Simulation summary

r²SCAN+rVV10 predicts that Sr/Ta co-doped tetragonal HfO2 (P42/nmc) with 3.12% Sr and 6.25% Ta on the cation sites (σ = 0, single SQS configuration, Hf29Ta2SrO64) (remark: the tetragonal cell is distorted, and is tetragonal only on average) has an effective coordination number of Ta of 5.7, a mean bond length of Ta of 1.980 Å, an effective coordination number of Hf of 6.8, a mean bond length of Hf of 2.139 Å, an effective coordination number of Sr of 7.9 and a mean bond length of Sr of 2.430 Å.